DFT results

Calculations on a free-standing (110) film of 6 cation layers cut from tetragonal (P42/nmc) ZrO2 (indexed on a 3.6 × 3.6 × 5.2 Å cell, with 1 HCl taken up on each face per 26 Å² cell) with r²SCAN+rVV10 (remark: not checked against measurements; the film left that phase as it relaxed, and what it became depends on the search; sensitive to the arrangement of H; the k-mesh can miss a band edge) yield an energy from the valence band maximum to the vacuum level (average of both surfaces) of 7.87 eV, a mean electron affinity of the two faces of 4.02 eV and a computed bandgap (counting any surface states) of 3.84 eV. Calculations on a freestanding (101)-oriented HfO2 thin film 8 cation layers thick, cut from the ferroelectric orthorhombic Pca2_1 phase (polar axis c, with 1 HCl taken up on each face per 36 Å² cell) with r²SCAN+rVV10 (remark: not checked against measurements; it may have no barrier to the lower form; sensitive to the arrangement of H; only metastable; the k-mesh can miss a band edge) yield an ionization potential (IP) on the positive-polarization side of 6.00 eV, an ionization potential (IP) of the negative polar face of 8.30 eV, a P+ surface electron affinity of 2.75 eV, a P− surface electron affinity of 5.06 eV and a computed bandgap (counting any surface states) of 3.25 eV. Calculations on a freestanding (001)-oriented Hf0.5Zr0.5O2 thin film 2 cation layers thick, cut from the ferroelectric orthorhombic Pca2_1 phase (polar axis c, Hf and Zr in alternate planes, with 1 × (F⁻ added on the positive face and O replaced by F on the negative face) per 26 Å² cell) with HSE06 on r²SCAN+rVV10 geometries (remark: not checked against measurements; it may have no barrier to the lower form; only metastable; the k-mesh can miss a band edge) yield an ionization potential (IP) on the positive-polarization side of 8.42 eV, an ionization potential (IP) of the negative polar face of 8.38 eV, a P+ surface electron affinity of 3.09 eV, a P− surface electron affinity of 3.05 eV and a computed bandgap (counting any surface states) of 5.33 eV.